Computed values

Crystal	Space group	Case	Functional	Result
Al3V	I4/mmm	randomly placed V vacancies, D022 structure, 6.2 per 100 lattice sites, or 25% of the V sites	DFT (PBEsol)	minimum interatomic distance r_min for V-V pairs 3.71 Å; minimum interatomic distance r_min for V-Al pairs 2.63 Å; minimum interatomic distance r_min for Al-Al pairs 2.60 Å
VSi2	P6222	random distribution of Si on the V sublattice, 3.2 per 100 lattice sites, or 10% of the V sites	DFT (PBEsol)	minimum interatomic distance r_min for V-V pairs 3.04 Å; minimum interatomic distance r_min for V-Si pairs 2.40 Å; minimum interatomic distance r_min for Si-Si pairs 2.41 Å